First-principles data

rev-vdW-DF2 predicts that a slab model of the (0001) surface of Ir2In3 (about 11 Å thick) has a DOS within ~0.2 eV of EF of 0.546 states/eV per atom.
PBEsol gives monoclinic Sr3Rh4Zn2 (110) in C2/m (8.0 Å film) a DOS within ~0.2 eV of EF of 0.882 states/eV per atom.
r2SCAN predicts that orthorhombic HfZrBi (100) in Pnma (11.2 Å film) has a DOS within ~0.2 eV of EF of 0.825 states/eV per atom.
HSE06 gives tetragonal Mg5Zr4 (100) in I4/mmm (9.8 Å film) (remark: doubtful) a DOS within ~0.2 eV of EF of 0.494 states/eV per atom.
mBEEF gives tetragonal NbRhAu (110) in I4mm (11.9 Å film) a DOS within ~0.2 eV of EF of 0.603 states/eV per atom.
HSE06 gives cubic AuCu (110) in Pm-3m (4.3 Å film) (remark: doubtful) a DOS within ~0.2 eV of EF of 0.220 states/eV per atom.
r2SCAN predicts that tetragonal Ru3RhAl4 (100) in I4/mmm (4.2 Å film) has a DOS within ~0.2 eV of EF of 1.037 states/eV per atom.
rev-vdW-DF2 gives trigonal ScHf2N3 (11-20) in P-3m1 (9.5 Å film) a DOS within ~0.2 eV of EF of 0.479 states/eV per atom.
HSE12s gives orthorhombic Ru5PdGa6 (001) in Immm (12.7 Å film) a DOS within ~0.2 eV of EF of 0.410 states/eV per atom.
PBEsol predicts that the (110) surface of Y5RhPd4 in P4/mmm (7.3 Å film) has a DOS within ~0.2 eV of EF of 0.631 states/eV per atom.
r2SCAN predicts that tetragonal Hf4ZrC2N3 (110) in I4mm (9.1 Å film) has a DOS within ~0.2 eV of EF of 0.195 states/eV per atom.
HSE06 gives the (110) surface of Y5Sc4Rh4 in I4/m (8.3 Å film) a DOS within ~0.2 eV of EF of 0.821 states/eV per atom.
r2SCAN predicts that trigonal Ta3W2Mo (11-20) in P3m1 (4.6 Å film) has a DOS within ~0.2 eV of EF of 1.251 states/eV per atom.
r2SCAN predicts that tetragonal Pd3CuGa2 in P4/mmm (remark: doubtful) has a DOS within ~0.2 eV of EF of 0.386 states/eV per atom.
LDA gives cubic PuRu (110) in Pm-3m (7.0 Å film) (remark: doubtful) a DOS within ~0.2 eV of EF of 2.962 states/eV per atom, a spin polarization P close to the Fermi level of 74.33 % and a maximum local spin moment of 4.745 Bohr magnetons.
HSEsol gives monoclinic Sr2Pd2In3 in C2/m a DOS within ~0.2 eV of EF of 0.391 states/eV per atom.
PBEsol predicts that hexagonal Zr3RhPd2Al3 (10-10) in P-62m (12.4 Å film) has a DOS within ~0.2 eV of EF of 0.780 states/eV per atom.
r²SCAN+rVV10 predicts that rhombohedral Sc2SiS in R-3m has a DOS within ~0.2 eV of EF of 0.273 states/eV per atom and a ⟨vF⟩ of 4.832 10⁵ m/s.
r2SCAN gives tetragonal Ti2NbAl5 in I4/mmm a DOS within ~0.2 eV of EF of 0.569 states/eV per atom.
r2SCAN gives trigonal Fe2Co3Ge (10-10) in P-3m1 (3.4 Å film) (remark: doubtful) a DOS within ~0.2 eV of EF of 0.733 states/eV per atom and a spin polarization P close to the Fermi level of -21.22 %.
PBEsol gives the (110) surface of FeSi2 in P4/mmm (5.7 Å film) a DOS within ~0.2 eV of EF of 0.857 states/eV per atom.
PBEsol+SOC gives the (101) surface of Co3Si in I4/mcm (4.0 Å film) a DOS within ~0.2 eV of EF of 1.249 states/eV per atom, a maximum local spin moment of 1.378 Bohr magnetons and a largest magnitude of the atomic orbital moment μL of 0.066 Bohr magnetons.
r2SCAN predicts that a sheet of Zr2TaSe6 in C2/m (1 layer) has a DOS within ~0.2 eV of EF of 0.335 states/eV per atom.
r2SCAN gives hexagonal YCuSi (11-20) in P-6m2 (4.1 Å film) a DOS within ~0.2 eV of EF of 0.432 states/eV per atom.
r2SCAN predicts that the (11-20) surface of TiV2NiSi2 in R-3m (3.7 Å film) has a DOS within ~0.2 eV of EF of 1.093 states/eV per atom.
SG4 predicts that rhombohedral Sr2PdAl in R3m has a DOS within ~0.2 eV of EF of 0.827 states/eV per atom and a ⟨vF⟩ of 4.036 10⁵ m/s.
r2SCAN predicts that tetragonal BaPt2Zn4 (100) in P42/mnm (3.9 Å film) has a DOS within ~0.2 eV of EF of 0.237 states/eV per atom.
r²SCAN+rVV10 gives Fe5Co4Pd in P4/m a DOS within ~0.2 eV of EF of 0.642 states/eV per atom, a spin polarization P close to the Fermi level of -59.12 % and a maximum local spin moment of 3.161 Bohr magnetons.
HSE03 gives tetragonal VFeGa (110) in I4mm (18.1 Å film) a DOS within ~0.2 eV of EF of 0.535 states/eV per atom.
r²SCAN+SOC gives the (001) surface of Ru5Pt4 in I4/mmm (5.7 Å film) a DOS within ~0.2 eV of EF of 1.158 states/eV per atom.
PBEsol gives hexagonal Sc3PtGa2Al3 (10-10) in P-62m (5.8 Å film) a DOS within ~0.2 eV of EF of 1.172 states/eV per atom.
HSE06 gives RhPt2Sn4 in R-3m a DOS within ~0.2 eV of EF of 0.286 states/eV per atom.